First-principles data

compound  symmetry  case  method  remark  result
zirconium silicate (ZrSiO4)  No. 141  (H_i–Y_Zr) defect complex, charge 0, atom: O with 1 H at 0.99 Å, 1 Si at 1.70 Å, 1 Zr at 2.33 Å and 1 Y at 2.52 Å, 1.0 Å from the defect  DFT (r2SCAN)  -  Bader charge of O (ground state) -1.50 e; change in the Bader charge of O (from the perfect crystal) -0.02 e
orthorhombic Hf0.5Zr0.5O2 MIM structure (W(001) electrodes, O excess of 6.0 atoms/nm²)  -  added N atom (bonded to 2 W at 1.94 to 2.08 Å and 1 Hf at 2.14 Å; 1.3 Å outside the electrode's outer plane that the polarization points away from) at N on O's site (1.3 Å outside the electrode's outer plane that the polarization points away from) in a stack  r2SCAN ΔSCF  atoms' shifts narrowly missed their lab check; one small model of the interface; the stack has a lower, rebuilt form; the oxide's binding energies are probably too high  core-level N 1s binding energy (from the Fermi level, calibrated to one measured line) 396.06 eV
the gas-phase ligand exchange SiH(N(CH3)2)3 + AlCl3 → SiHCl(N(CH3)2)2 + Al(N(CH3)2)Cl2  -  -  ωB97X-D3(BJ)  -  reaction entropy at 298 K and 1 bar 18.6 J/(mol K); zero-point contribution to the reaction enthalpy 2.0 kJ/mol
boron arsenide (BAs)  No. 216  [111] tensile test at a constant confining pressure of 4 GPa, other stresses relaxed, stress and strain measured from the hydrostatically compressed state  DFT (r2SCAN)  -  lowest phonon frequency (over a small supercell's wavevectors without the translations, negative if imaginary, at 15% tensile strain) 4.07 THz
gaseous PtH(CH2CHCH2)2Cl  -  -  ωB97X-D3(BJ)  a species has a lower, rearranged form  dipole moment 5.89 D
Ge(111), with one H on each top Ge atom  -  ordered monolayer of the alkyne C8H6 (Ge-H* + R-C≡CH → Ge-CH=CHR*, R = phenyl), 3.61 molecules per nm², 2 per cell  r2SCAN+rVV10 on rev-vdW-DF2 geometries  this kind of calculation missed its lab check; such changes were mostly too negative  change in work function on coating (the step in the vacuum level, with no band bending) -0.83 eV
monoclinic ZrO2  P21/c  Rh on Zr's site, charge +2, spin 3/2, about C1 symmetry, nucleus: O with 1 Rh at 1.83 Å and 2 Zr at 2.29 to 2.56 Å, 1.83 Å from the atom with the most spin  hybrid DFT (HSE06)  a lower, rearranged state exists  isotropic ¹⁷O hyperfine coupling a -16.3 MHz; axial ¹⁷O hyperfine coupling b (A∥ = a + 2b) 15.3 MHz; quadrupole coupling eQVzz/h of ¹⁷O -2.94 MHz; field-gradient asymmetry η 0.46; net spin on the atom (in its Voronoi cell) 0.555 electrons; net s spin on the atom (in its PAW sphere) 0.010 electrons
zinc-blende GaAs  F-43m  N on As's site next to S on As's site, charge 0, spin 1/2, about Cs symmetry, nucleus: Ga with 4 As at 2.45 to 2.47 Å, 4.36 Å from the atom with the most spin, mean of 2 alike  hybrid DFT (HSE06)  this charge is never the stable one; probably depends on the cell's size; the isotropic part lacks core polarization  isotropic ⁶⁹Ga hyperfine coupling a 89.3 MHz; axial ⁶⁹Ga hyperfine coupling b (A∥ = a + 2b) 2.78 MHz
Ru diffusion along the Σ5 (001) twist grain boundary in fcc Rh  -  -  DFT (r2SCAN)  this method missed its lab check; may depend on the cell's width  migration barrier of the Ru interstitial or interstitialcy (along [310]) 0.57 eV; migration barrier of the Ru interstitial or interstitialcy (along [-130]) 0.57 eV
α-AlF3 (11-20) surface  -  reaction Al(C2H5)3* → Al vacancy + Al(C2H5)3(g) at a top Al atom (originally bonded to 5 F), surface unit cell of 1.39 nm²  ωB97M-V//r2SCAN+rVV10  not checked against measurements; a state may be metastable  desorption energy of the etch product 2.38 eV
amorphous indium-gallium oxide (2:1 In:Ga)  -  O atom (bonded to 2 In and 2 Ga; 3.43 Å from the defect) at interstitial H (charge +1; as a hydroxyl; nearest metals Ga at 2.6 Å, In at 2.7 Å, In at 2.8 Å, In at 2.8 Å and Ga at 3.1 Å)  DFT (r2SCAN)  such values missed their lab check; a learned potential made the glass; the sign means little, as η is near 1  quadrupole coupling C_Q of ¹⁷O 1.57 MHz; field-gradient asymmetry η 0.94
α-quartz GeO2  P3121  Si on Ge's site, charge 0, C2 symmetry, local vibrational mode: the 3rd highest of 10  PBEsol at r2SCAN's lattice  its lab check passed, but had no case like this; may lie within the host's longitudinal optical band  harmonic wavenumber 989 cm-1